Computed values

crystal & space group & system & functional & root-mean-square displacement of the atoms from their lattice sites [Å] & largest principal strain against the perfect crystal at equal volume (in any cell, uncertain by up to 2 points) [%] \\
\hline
W & Im-3m & randomly placed Ru atoms on W sites, 3.0 per 100 lattice sites & DFT-PBEsol & 0.02 & 0.1 \\